Ca3PbSn2Te6 in C2/m, No. 12; HSE; calculated band gap: 0.75 eV
CN2Nb2W in Amm2, No. 38; HSE; calculated band gap: 0.00 eV
h-boron nitride in P6_3/mmc, No. 194, +4.5% shear strain between [1-100] and [0001]; LDA; calculated band gap: 3.95 eV [experiment: unstrained BN (hexagonal, P63/mmc): band gap 6.4 eV (approximate)]
CdHgZnS3 in P3m1; M08-HX; calculated band gap: 3.83 eV
AgBPd2 in R3m, No. 160; HISS; calculated band gap: 0.00 eV
ordered K0.5Na0.5CdBi in P4mm, No. 99; B3LYP; calculated band gap: 0.29 eV
GaLaPd2 in R-3m, No. 166; optB86b-vdW; calculated band gap: 0.00 eV
Mg6OSe5 in P31m, No. 157; RS-DDH; calculated band gap: 3.45 eV
Nb4Rh4SbSn3 in P-43m, No. 215, +0.5% biaxial strain in the (111) plane; HSE03; calculated band gap: 0.00 eV
Ca4N2HI in R-3m; HISS; calculated band gap: 3.45 eV
TiNi2Si in P63/mmc; HISS; calculated band gap: 0.00 eV
Mg2PtAg in Pmmm; HISS; calculated band gap: 0.00 eV
ordered Mg0.5Cd0.5Te in R3m, No. 160, -2% uniaxial strain along [0001]; GLLB-SC; calculated band gap: 2.27 eV
GaInPoSe2 in Cc, No. 9; HSE; calculated band gap: 1.85 eV
BePb4SSe4 in R3m, No. 160; MN15; calculated band gap: 2.15 eV
KCaBiI6 in P312; GGA-PBEsol; calculated band gap: 2.81 eV
Co2CsP2 in I4/mmm, No. 139, +0.8% uniaxial strain along [001]; revTPSS; calculated band gap: 0.00 eV
WO3 in Pm-3m, +6.75% shear strain between [001] and [110]; TASK; calculated band gap: 1.28 eV [experiment: unstrained WO3 (monoclinic, P21/c): band gap 2.8 eV]
Br2Sr2Te in R-3m, No. 166, +2.25% uniaxial strain along [0001], other dimensions held; DD-RSH-CAM; calculated band gap: 4.86 eV
beta-cristobalite silicon(IV) oxide in I-42d, No. 122, +1.6% biaxial strain in the (001) plane; r²SCAN; calculated band gap: 6.43 eV [experiment: unstrained SiO2 (quartz, P3121): band gap 9.0 eV (approximate)]
ordered Ga0.5Al1.5NAs in Cm, No. 8; GGA-PBEsol; calculated band gap: 0.00 eV
F4S3SeZn4 in P1, No. 1; HSE; calculated band gap: 3.13 eV
NiPdReSe6 in P312, No. 149; r²SCAN+rVV10; calculated band gap: 0.00 eV
Br5GaRb4 in I4, No. 79, on the lattice of K4GaBr5; HSE; calculated band gap: 4.23 eV